DFT results

| Formula | Space group | Functional | Result |
|---|---|---|---|
| orthorhombic CdSiAsP(1 1 0) surface | I212121, #24 | r2SCAN | surface energy 0.71 J/m2 |
| cubic sodium tin bromide Na6SnBr8 | Fm-3m, #225 | HSE06 | ω_max(Γ) in HSE06 without LO-TO splitting 188 1/cm; integrated molar absorption coefficient of the strongest IR line at the HSE06 level 1328 km/mol per formula unit; summed intensity of all IR-active modes per unit volume with the HSE06 hybrid functional 3.98 km/mol per Å³; fraction of the total IR intensity in the strongest line (HSE06) 76 %; HSE06 frequency of the most intense IR mode 119 1/cm |
| trigonal calcium zinc nitride CaZn2N2(20-21) surface | P-3m1, #164 | r2SCAN | surface energy 1.10 J/m2 |
| tetragonal Co-Be compound CoBe2 | I4/mmm, #139 | r2SCAN | transport spin polarization (negative if minority spins dominate) 0.00 %; smallest principal plasma frequency 5.20 eV; largest plasma energy ħω_p along any direction 5.94 eV; ρλ product 9.7 10⁻¹⁶ Ω m²; ρ_0λ along the optimal transport axis 8.9 10⁻¹⁶ Ω m²; ρλ figure of merit along the least favorable axis 10.2 10⁻¹⁶ Ω m² |